Computed values

Calculations on a two-dimensional structure of alpha-mercuric iodide (P4_2/nmc) (3-layer) with PBEsol+D3(BJ) yield an EA of 4.71 eV.

With DFT-PBEsol, we obtain for the (11-20) surface of MgZnO2 (R-3m) (4.5 Å film) a valence band maximum below the vacuum level of 4.32 eV.

Calculations on the zinc blende Si0.5Ge0.5 (110) surface (F-43m) (slab thickness 3.9 Å, H-passivated) with DFT-PBEsol yield an E_surf with the bulk solid and H2 molecules as reference states of 0.246 J m⁻².

With DFT-PBE, we obtain for a two-dimensional structure of TiSnS2Se2 (C2/m) (2-layer) a density of states within about 0.2 eV of the Fermi energy of 0.235 states/eV per atom.

With SevenNet-0 (machine-learned potential), we obtain for MgCd4HgSe6 (Cm) an average volume per atom of 29.6 Å³/atom.

Calculations on the (001) surface of In2PAs (P213) (7.4 Å film) with PET-OMat-S (machine-learned potential) (remark: doubtful: the cells may differ in a second way, such as a distortion that only some of them made, so their differences needn't come from the stated change) yield a surface formation energy of 0.20 J m⁻².

Calculations on a slab cut parallel to the (11-20) plane of CaMgSi (calcium magnesium silicide) (thickness: approx. 9 Å, indexing: ordered cell, substitution: Cd for outermost Mg) with DFT-PBEsol yield a density of states within about 0.2 eV of the Fermi energy of 0.598 states/eV per atom.

Calculations on PtLiAgH2 (C2/c) with DFT-PBE yield a calculated band gap of 0.00 eV.

Calculations on Mn3Cu2AuSn2 (Pm) with AM05 (remark: doubtful: it includes the strain energy of another functional's geometry) yield a heat of formation of 0.13 eV/atom.

With DFT-PBEsol, we obtain for In2Ga2BAlAs6 (Cm) an average bond length from Ga to its 4 closest atoms of 2.453 Å and an average bond length from B to its 4 closest atoms of 2.186 Å.

Calculations on a Mg_{Al} center (site 3 of 3) in GaAl5N6 (R3) (on 1 of 20 sublattice sites) with DFT-PBEsol (remark: doubtful: the moment doesn't fit the electron count, so bands are partly filled on this k-mesh) yield a net spin magnetic moment per cell of 0.787 μ_B and a maximum spin magnetic moment on a single atom of 0.074 μ_B.

With PBE+D3(BJ), we obtain for a neutral V_{S} center (site 3 of 8) in NbW2MoS8 (P3m1) (supercell of 36 atoms) (remark: doubtful) a density of states within about 0.4 eV of the Fermi energy of 0.210 states/eV per atom.

With PET-OMat-S (machine-learned potential), we obtain for a neutral C_{i} center in Ti3WCN (Imm2) (30-atom supercell, elemental reference states) a formation energy E_f of -1.66 eV.

With HSE06@PBE, we obtain for the (010) surface of Pb2STe (C2/m) (4.4 Å film) an EA of 3.08 eV.

Calculations on a Te_{Cl} center (site 2 of 3) in Li6Cl5Br (P2/m) (on 1 of 10 sublattice sites) with DFT-PBEsol yield a substitution energy E_sub of 4.03 eV.

Calculations on the (100) surface of CeNi2GaAs (I4mm) (8.1 Å film) with DFT (r2SCAN) yield a work function Φ of 4.01 eV.

With PET-OMat-S (machine-learned potential), we obtain for HgSnN2 (P3m1) (remark: without LO-TO splitting) a maximum zone-center phonon frequency (no LO-TO splitting) of 589 cm^-1.

Calculations on a sheet of W2S3Se (Cm) (1 layer) with r²SCAN+rVV10 yield a harmonic mean of the directional hole effective masses of 0.427 m₀.

With hybrid DFT (HSE06), we obtain for a two-dimensional structure of GeCrTe3 a maximum spin magnetic moment on a single atom of 3.240 μ_B.

Calculations on Nb2OSi (C2) with SevenNet-0 (machine-learned potential) (remark: doubtful: it relaxed to a cell whose proportions differ from the given one's by over 8%) yield an average volume per atom of 14.4 Å³/atom.

With DFT-PBEsol, we obtain for a neutral V_{C} center in calcite calcium carbonate (40-atom supercell, elemental reference states) a formation energy E_f of 10.16 eV.

With DFT-PBE, we obtain for a neutral V_{Ni} center in FeCoNi (I4mm) (supercell of 27 atoms) a density of states within about 0.4 eV of the Fermi energy of 1.109 states/eV per atom, a spin polarization around the Fermi energy of -63.44 %, a net spin magnetic moment per cell of 44.37 μ_B and a maximum spin magnetic moment on a single atom of 2.689 μ_B.

Calculations on the In2GaSb3 (11-20) surface (P3m1) (9.0 Å thick layer) with AM05 yield a calculated band gap of 0.78 eV.

With PBE+D3, we obtain for a two-dimensional structure of Bi4Sb2Se6Te3 a calculated band gap of 0.86 eV.

Calculations on ordered BeZn2S1.5Se1.5 (Cm) with PBE+D3 (remark: doubtful: it includes the strain energy of another functional's geometry) yield a heat of formation of -0.82 eV/atom.

With r²SCAN+D3(BJ), we obtain for the ordered Cd0.6Zn0.4S0.6Se0.4 (11-20) surface (R3m) (8.1 Å thick layer) (remark: doubtful: it includes the strain energy of another functional's geometry) a surface formation energy of 0.50 J m⁻².

With rigid-ion Morse (force field), we obtain for ordered Mg0.8Zn0.2O (Immm) a softest optical mode frequency at q = 0 (negative if unstable) of 158.8 cm^-1.

With HSE06@PBE, we obtain for the ordered GeS0.5Te0.5 (11-20) surface (R3m) (8.0 Å thick layer) a calculated smallest direct gap of 1.305 eV.

With SevenNet-l3i5 (machine-learned potential), we obtain for Ge2SiN4 (P21/m) a heat of formation of -0.43 eV/atom.

Calculations on Ta2VCN2 (Amm2) with DFT-PBE yield a lattice parameter a of 2.905 Å, a length of lattice vector b of 9.049 Å, a unit-cell edge length c of 5.122 Å, a mass density of 11.17 g cm⁻³, a mean nearest-neighbour distance of 2.015 Å and a shortest interatomic distance of 1.930 Å.

Calculations on a neutral V_{Zr} center (next to 8 As and 1 Se) in Zr2As3Se (P4mm) (24-atom supercell, elemental reference states) with SevenNet-l3i5 (machine-learned potential) yield a formation energy E_f of 3.51 eV.

Calculations on a neutral V_{Ge} center (site 3 of 5) in ordered Ge2.5Si0.5N4 (Pm) (supercell of 28 atoms) with DFT-PBEsol yield a mean outward displacement of first-shell atoms from the defect site of 0.009 Å and a maximum host-atom displacement of 0.241 Å.